Simulation summary

| Crystal | Space group | System | Method | Remark | Result |
|---|---|---|---|---|---|
| SnGe₄C | #8 | -0.5% [001] uniaxial strain | r2SCAN | - | longest distance from C to its first shell of neighbours 2.210 Å; mean transverse strain 0.150 % |
| Sc₂Pb₃O₆ | #139 | - | HSE06 | - | density 7.915 g/cm³; mean distance to the nearest neighbour 2.146 Å; lattice constant a 4.074 Å; lattice constant c 20.42 Å; mean distance from the Pb site to its first shell of neighbours 2.599 Å |
| Pb₄MgSSe₄ | #87 | (001) plane strained biaxially by -0.5% | HSE06 | - | hole mass (harmonic mean over directions) 0.210 m_e; energy relative to the unstrained cell 0.622 meV/atom; mean in-plane stress, positive in tension -0.702 GPa |
| Hf3Ge2 | P4/mbm | +2.25% shear strain between [001] and [110] | MS1 | - | density of states within about 0.2 eV of the Fermi level 0.701 states/eV per atom |
| IrCsF₆ | #166 | +0.75% [0001] uniaxial strain | MN15-L | - | largest spin moment on one atom 1.488 μB |
| NbCsRb₂O₄ | #121 | - | HSE06 | - | calculated smallest direct gap 4.861 eV |
| YWN3 | C2/c | at 5 GPa | HSE06 | - | calculated band gap 3.52 eV |
| Cu₂NiCoLa₂Si₄ | #99 | - | rMS-RPBEl | doubtful | density of states within about 0.2 eV of the Fermi level 0.517 states/eV per atom |
| BiNaKFr | #164 | using the FrKNaSb cell parameters | HSE06 | - | mean distance to the nearest neighbour 3.543 Å; mean distance from the Bi site to its 10 nearest neighbours 3.665 Å |
| Ru3Ge | P63/mmc | - | MS-PBEl | - | density of states within about 0.2 eV of the Fermi level 1.437 states/eV per atom |
| LaRuSi2 | Cmcm | on the lattice of LaFeSi2 | vdW-DF-C09 | - | density of states within about 0.2 eV of the Fermi level 0.557 states/eV per atom |
| V₃WO₈ | #65 | (001) plane strained biaxially by -2% | r2SCAN | - | net moment 0.42 μB per atom |